DFT results

At the PBEsol ΔSCF on r2SCAN+rVV10 geometries level, a Cl atom (bonded to Al and 2 Ru of the surface) of reacted AlMe2Cl (split into C2H6Al (on Ru) and Cl (on Al and Ru)) on pristine RuAl (110) facet (adsorbed at a surface density of 1.00 × 10¹⁴ per cm²) (remark: its lab check passed, but had no case like this; other products may be lower) shows a Cl 2p3/2 core-level binding energy relative to EF (calibrated against one experimental peak) of 198.97 eV.
At the r2SCAN ΔSCF on r2SCAN+rVV10 geometries level, a Cl atom (bonded to Zn; accepting 2 H bonds from O) of intact adsorbed ZnCl2 on amorphous InGaZnO4 with 6.9 OH groups/nm² (adsorbed at a surface density of 0.86 × 10¹⁴ per cm²) (remark: its lab check passed, but had no case like this; one small patch, and a learned potential made the glass; the surface is metastable, as it has a lower form; a bond of the surface opens) shows a Cl 2p3/2 core-electron binding energy (CEBE) from the adsorbate-free substrate's vacuum level on a scale anchored to one measured line of 203.68 eV.
According to HSE06 ΔSCF on r2SCAN+rVV10 geometries, a Cl atom (bonded to Mo; one of 2 alike) of intact adsorbed MoO2Cl2 on OH/H-terminated Si(100)-(2×1) (one of each per dimer, all OH on the same side of the dimer row) (adsorbed at a surface density of 0.85 × 10¹⁴ per cm²) (remark: its lab check passed, but had no case like this; at best metastable, as a reacted form is lower; less sure, as electrons probably drifted into a level that the hole pulls down) has a Cl 2p3/2 core-electron binding energy (CEBE) from the adsorbate-free substrate's vacuum level on a scale anchored to one measured line of 203.81 eV.
According to HSE06 ΔSCF on r2SCAN+rVV10 geometries, a Cl atom (bonded to Hf) of intact adsorbed HfCl4 on bare (-111) surface of monoclinic HfO2 (adsorbed at a surface density of 0.76 × 10¹⁴ per cm²) (remark: its lab check passed, but had no case like this; partly dissociated, with a bond stretched by over 18%) has a Cl 2p3/2 core-electron binding energy (CEBE) from the adsorbate-free substrate's vacuum level on a scale anchored to one measured line of 203.83 eV.
At the PBEsol ΔSCF on r2SCAN+rVV10 geometries level, a Cl atom (bonded to 3 W of the surface) of the adsorbed product of the step HfCl4 → HfCl3* + Cl* on bare W(110) surface (adsorbed at a surface density of 0.88 × 10¹⁴ per cm²) (remark: its lab check passed, but had no case like this; the product may have lower forms) shows a Cl 2p3/2 core-level binding energy relative to EF (calibrated against one experimental peak) of 199.69 eV.
At the r2SCAN ΔSCF on r2SCAN+rVV10 geometries level, a Cl atom (bonded to Al of the surface; accepting 4 H bonds from N) of reacted SiCl4 (split into Cl3H2NSi (with NH2 from the slab, with no bond to the surface) and Cl (on Al)) on AlN(0001), with NH2 on three in four of the top Al atoms and NH3 on the rest (coverage 1.00 per nm²) (remark: its lab check passed, but had no case like this; the slab has an unscreened polarization field; the slab's own field lowers the top's lines by roughly 0.55 eV against the substrate's; other products may be lower) shows a Cl 2p3/2 core-electron binding energy (CEBE) from the adsorbate-free substrate's vacuum level on a scale anchored to one measured line of 202.95 eV.
At the r2SCAN ΔSCF on r2SCAN+rVV10 geometries level, a Cl atom (bonded to Si; one of 4 alike) of intact adsorbed Si2Cl6 on bare α-Al2O3(0001) (coverage 0.73 per nm²) (remark: its lab check passed, but had no case like this; at best metastable, as a reacted form is lower) shows a Cl 2p3/2 core-electron binding energy (CEBE) from the adsorbate-free substrate's vacuum level on a scale anchored to one measured line of 206.25 eV.
According to r2SCAN ΔSCF on r2SCAN+rVV10 geometries, a Cl atom (bonded to 3 Cu of the surface) of reacted Si(nPr)Cl3 (split into C3H7Cl2Si (on Cu) and Cl (on Cu)) on bare Cu(111) surface (adsorbed at a surface density of 1.14 × 10¹⁴ per cm²) (remark: its lab check passed, but had no case like this; other products may be lower) has a Cl 2p3/2 core-level binding energy relative to EF (calibrated against one experimental peak) of 198.31 eV.
At the r2SCAN ΔSCF on r2SCAN+rVV10 geometries level, a Cl atom (in BCl2; bonded to B; one of 2 alike) of the adsorbed product of the step O-H* + BCl3 → O-BCl2* + HCl on amorphous SiO2 with 4.1 OH groups/nm² (adsorbed at a surface density of 0.69 × 10¹⁴ per cm²) (remark: its lab check passed, but had no case like this; one small patch, and a learned potential made the glass; the surface is metastable, as it has a lower form; the product may have lower forms) shows a Cl 2p3/2 core-electron binding energy (CEBE) from the adsorbate-free substrate's vacuum level on a scale anchored to one measured line of 206.13 eV.
At the HSE06 ΔSCF on r2SCAN+rVV10 geometries level, a Cl atom (in Cl3Hf; bonded to Hf) of the adsorbed product of the step HfCl4 → HfCl3* + Cl* on clean (101)-oriented anatase-type TiO2 surface (adsorbed at a surface density of 0.86 × 10¹⁴ per cm²) (remark: its lab check passed, but had no case like this; the product may have lower forms) shows a Cl 2p3/2 core-electron binding energy (CEBE) from the adsorbate-free substrate's vacuum level on a scale anchored to one measured line of 203.78 eV.
According to RPBE ΔSCF on r2SCAN+rVV10 geometries, a Cl atom (in Cl2P; bonded to P, and to Ir of the surface) of reacted PCl3 (split into Cl2P (on Ir and O) and Cl (on Ir)) on Ir(111) surface with a 1/4 ML (2×2) oxygen overlayer in fcc hollow sites (adsorbed at a surface density of 0.98 × 10¹⁴ per cm²) (remark: its lab check passed, but had no case like this; other products may be lower) has a Cl 2p3/2 core-level binding energy relative to EF (calibrated against one experimental peak) of 198.91 eV.
According to RPBE ΔSCF on r2SCAN+rVV10 geometries, a Cl atom (in Cl3Ti; bonded to Ti, and to Ru of the surface; one of 2 alike) of the adsorbed product of the step TiCl4 → TiCl3* + Cl* on Ru(0001), with a quarter layer of O in hcp hollows (2×2) (coverage 0.99 per nm²) (remark: its lab check passed, but had no case like this; the product may have lower forms) has a Cl 2p3/2 core-level binding energy relative to EF (calibrated against one experimental peak) of 198.21 eV.